Calculated properties

rVV10 run on TiCu3Zn4 in P4/mmm (remark: doubtful: it includes the strain energy of another functional's geometry) finished: ΔH_f = -0.07 eV/atom
PET-MAD-S 1.6 (machine-learned potential) run on TaNbInC in P-6m2 finished: ΔH_f = -0.51 eV/atom
PBEsol run on SrMg5N2Sb2 in I4/mmm finished: ΔH_f = -0.69 eV/atom
SevenNet-l3i5 (machine-learned potential) run on Sr2LaNbO6 in I4/m finished: ΔH_f = -2.95 eV/atom
r²SCAN+D3(BJ) run on Rb2CdI3Cl in Immm finished: ΔH_f = -1.60 eV/atom
r2SCAN run on ordered Hg0.25Mg0.75S0.5Se0.5 in Pmm2 finished: ΔH_f = -1.22 eV/atom
r²SCAN+D3(BJ)-ATM run on Ba8P4SO in C2/m finished: ΔH_f = -1.57 eV/atom
HSE06 run on MoCuAl2 in P4/mmm (remark: doubtful: it includes the strain energy of another functional's geometry) finished: ΔH_f = -0.26 eV/atom
r2SCAN run on LiTaIrIn in F-43m finished: ΔH_f = -0.51 eV/atom
PBEsol run on Be4Te3O in P-43m finished: ΔH_f = -0.59 eV/atom
SevenNet-0 (machine-learned potential) run on Hf2Sn in Cmmm finished: ΔH_f = -0.34 eV/atom
PBEsol run on ZrW2Mo2C5 in P3m1 finished: ΔH_f = -0.19 eV/atom
LAK run on chalcopyrite ZnGeSb2 (remark: doubtful: it includes the strain energy of another functional's geometry) finished: ΔH_f = -0.09 eV/atom
PET-MAD-S 1.6 (machine-learned potential) run on ordered Zr0.25Ti0.75Cu in P4mm finished: ΔH_f = -0.12 eV/atom
AM05 run on Mg4Cd3O7 in I4/mmm (remark: doubtful: it includes the strain energy of another functional's geometry) finished: ΔH_f = -1.98 eV/atom
LDA run on Ti2SnAsTe2 in P-4m2 finished: ΔH_f = -0.57 eV/atom
LDA run on CsKCdO2 in C2/m (remark: doubtful: it includes the strain energy of another functional's geometry) finished: ΔH_f = -1.30 eV/atom
PBEsol run on ordered ZnS0.4Te0.6 in Imm2 finished: ΔH_f = -0.53 eV/atom
PBEsol run on MgZnSe2 in P-4m2 finished: ΔH_f = -0.92 eV/atom
HSE06 run on Sr2NiAl2Ga in P-6m2 (remark: doubtful: it includes the strain energy of another functional's geometry) finished: ΔH_f = -0.25 eV/atom
r²SCAN+D3(BJ) run on V2TiWS8 in Pmm2 finished: ΔH_f = -1.13 eV/atom
rVV10 run on CIn4Cl6O in R3m finished: ΔH_f = -0.87 eV/atom
r2SCAN run on Nb2Si in P-62m finished: ΔH_f = -0.55 eV/atom
HSE06 run on VAu4 in I4/mmm finished: ΔH_f = 0.04 eV/atom
MS-PBEl run on BaAuGa2Si in I4mm finished: ΔH_f = -0.51 eV/atom
rSCAN run on Cs2K2ZnBiP in R3m (remark: doubtful: it includes the strain energy of another functional's geometry) finished: ΔH_f = -0.44 eV/atom
vdW-DF-C09 run on ZrSnPtS6 in Cm finished: ΔH_f = -0.96 eV/atom
PET-OMat-S (machine-learned potential) run on SrCu4P2 in R-3m finished: ΔH_f = -0.41 eV/atom
HSE06 run on La2AlTe in Cmcm finished: ΔH_f = -1.15 eV/atom
TPSS run on ordered Cd0.5Hg0.5Se0.25S0.75 in C2 (remark: doubtful: it includes the strain energy of another functional's geometry) finished: ΔH_f = -0.36 eV/atom
PBEsol run on ordered Ca2MgSb1.5As0.5 in Cm finished: ΔH_f = -0.94 eV/atom
r²SCAN+rVV10 run on barium aluminum niobate in Fm-3m finished: ΔH_f = -3.31 eV/atom